compound & symmetry & system & functional & remark & m_e* [m_e] \\
\hline
α-Cl2Mg & - & - & LDA+SOC & - & 0.36 \\
magnesium zinc oxide Mg3Zn5O8 & P3m1, #156 & - & DFT-PBEsol & - & 0.24 \\
W2Mo2SSe7 & Pm & +3% biaxial strain in the (001) plane & r2SCAN+rVV10 & - & 0.67 \\
zirconium oxide ZrO2 & P42/nmc, #137 & - & DFT-PBE & - & 0.81 \\
Ge5Si9 & R3m, #160 & +1.5% uniaxial strain along [0001], other dimensions held & GFN1-xTB (tight binding) & - & 0.34 \\
Ge2HfO6Zr & P4/mmm, #123 & - & DFT-PBE & doubtful & 0.29 \\
beryllium cadmium mercury sulfide BeCd2HgS4 & Pm, #6 & - & revPBE & - & 0.16 \\
lithium zirconium tungsten oxide Li2ZrWO6 & R3, #146 & - & DFT-PBE & doubtful & 1.26 \\